At the HISS level, Hf substituting for Zr in YZrN2 (R-3m) (1 in 7) shows a D(E) averaged from about 0.4 eV below to about 0.4 eV above E$_{F}$ of 0.173 states/eV per atom.

At the r2SCAN level, a Cd substitutional on Au in orthorhombic Ba$_{2}$AuZn$_{3}$ (Fmmm) (sublattice concentration 1/4) shows a D(E) averaged from about 0.4 eV below to about 0.4 eV above E$_{F}$ of 0.714 states/eV per atom.

At the r2SCAN level, neutral antisite Ru on the Co sublattice in cubic TaRuCoGa (F-43m) (32-atom host supercell) shows a D(E) averaged from about 0.4 eV below to about 0.4 eV above E$_{F}$ of 0.344 states/eV per atom, a spin polarization around the Fermi energy of 89.06 %, a net spin magnetic moment per cell of 7.022 μ_B and a maximum local spin moment of 1.239 μ_B.

At the TM level, TiWSi (Pnma) shows a D(E) averaged from about 0.4 eV below to about 0.4 eV above E$_{F}$ of 0.467 states/eV per atom.

According to HSE06, neutral antisite Mg on the La sublattice in rhombohedral Ca$_{3}$Mg$_{8}$La (R3m) (48-atom host supercell) has a D(E) averaged from about 0.4 eV below to about 0.4 eV above E$_{F}$ of 0.580 states/eV per atom.

At the AM05 level, a Cr substitutional on W in hexagonal WAl$_{5}$ (P6$_{3}$22) (sublattice concentration 1/6) shows a D(E) averaged from about 0.4 eV below to about 0.4 eV above E$_{F}$ of 0.206 states/eV per atom.

At the r2SCAN level, a neutral Sn-on-Sb antisite in Cu4SnSb (F-43m) (24-atom cell) shows a D(E) averaged from about 0.4 eV below to about 0.4 eV above E$_{F}$ of 0.307 states/eV per atom.

According to AM05, AgSn2 (I4/mmm) has a D(E) averaged from about 0.4 eV below to about 0.4 eV above E$_{F}$ of 0.391 states/eV per atom.

According to SCAN, a Si substitutional on Al in tetragonal Pt$_{2}$CuAl (P4/mmm) (with 25% silicon) has a D(E) averaged from about 0.4 eV below to about 0.4 eV above E$_{F}$ of 0.219 states/eV per atom.

At the r2SCAN+rVV10 level, Mg5Ag5Zn2 (C2/m) shows a D(E) averaged from about 0.4 eV below to about 0.4 eV above E$_{F}$ of 0.277 states/eV per atom.

According to BEEF-vdW, trigonal MgRh$_{2}$Zn$_{3}$Si$_{2}$ (P3m1) has a D(E) averaged from about 0.4 eV below to about 0.4 eV above E$_{F}$ of 0.218 states/eV per atom.

At the r2SCAN-L level, Se substituting for S (site 1 of 2) in Y4CS3 (I4/mmm) (1 in 12) shows a D(E) averaged from about 0.4 eV below to about 0.4 eV above E$_{F}$ of 0.309 states/eV per atom.

According to LDA, rhombohedral Sc$_{2}$NO (R-3m) has a D(E) averaged from about 0.4 eV below to about 0.4 eV above E$_{F}$ of 0.261 states/eV per atom.

According to HSE06, an O substitutional on N in rhombohedral Ba$_{4}$N$_{2}$F (R-3m) (sublattice concentration 1/8) has a D(E) averaged from about 0.4 eV below to about 0.4 eV above E$_{F}$ of 0.251 states/eV per atom.

According to r2SCAN+rVV10, a neutral Si vacancy (site 2 of 4) in TiNi3Si4 (Pm) (32-atom cell) has a D(E) averaged from about 0.4 eV below to about 0.4 eV above E$_{F}$ of 0.513 states/eV per atom.

At the r2SCAN-L level, tetragonal La$_{4}$ZnCdAs$_{8}$ (I-42m) shows a D(E) averaged from about 0.4 eV below to about 0.4 eV above E$_{F}$ of 0.256 states/eV per atom.